Computed values

We ran SG4 on Ba2CN2Br2 (C2/m, no. 12) and found that its static dielectric constant is 8.5.
We ran DFT (PBEsol) on MgZn5Se6 (P3m1) and found that its static dielectric constant is 9.6.
We ran DFT (PBEsol) on Ca2Hf3O8 (C2/m) (+0.75% shear strain between [100] and [010]) and found that its static dielectric constant is 15.5.
When LiSrP (P4/nmm, no. 129) is calculated with DFT (PBEsol) (remark: doubtful), the static dielectric constant is 20.4.
We ran DFT (PBEsol) on SnZrCl6 (R-3, no. 148) and found that its static dielectric constant is 37.9.
We ran r²SCAN+D3(BJ) on K2RhO2F (P-3m1) and found that its static dielectric constant is 7.5.
When MgIn2SnO6 (R3) (+1% uniaxial strain along [1-100]) is calculated with DFT (PBEsol), the static dielectric constant is 12.2.
When BaZnO2 (barium zincate) (P3121, no. 152) (-1.2% strain applied along the [0001] axis) is calculated with DFT (PBEsol), the static dielectric constant is 14.3.
When ZnCd3S2Te2 (Cm) is calculated with DFT (r2SCAN) (remark: doubtful), the static dielectric constant is 10.7.
We ran SOGGA on Ba3SrO4 (Cmmm, no. 65) and found that its static dielectric constant is 112.7.
We ran DFT (PBEsol) on Mg3CdO4 (Pmmm, no. 47) and found that its static dielectric constant is 16.9.
When Na2InGaSe4 (I-4) is calculated with DFT (PBEsol), the static dielectric constant is 9.1.